DFT results

DFT-r2SCAN run on Ru2Zn2Ge [P4/mbm, No. 127] finished: intensity reflection coefficient at 450 nm = 46 %, intensity reflection coefficient at 550 nm = 42 %, intensity reflection coefficient at 633 nm = 46 %, intensity reflection coefficient at 650 nm = 47 %
DFT-r2SCAN run on RhZn3 [I4/mmm] finished: intensity reflection coefficient at 450 nm = 39 %, intensity reflection coefficient at 550 nm = 50 %, intensity reflection coefficient at 633 nm = 54 %, intensity reflection coefficient at 650 nm = 55 %
DFT-r2SCAN run on Sr2MgAu [Amm2] finished: Fermi-level density of states = 0.67 per eV per atom
DFT-r2SCAN run on Ba2Pd3CuGe4 [P-4m2, No. 115] finished: unscreened plasma frequency = 4.25 eV, square root of the mean-square Fermi velocity = 5.16 ×10⁵ m/s, interconnect figure of merit ρλ = 15.3 ×10⁻¹⁶ Ω m², smallest principal plasma frequency = 2.66 eV, plasma frequency along the direction where it is highest = 4.86 eV, resistivity scaling figure of merit ρλ for the best axis = 11.7 ×10⁻¹⁶ Ω m²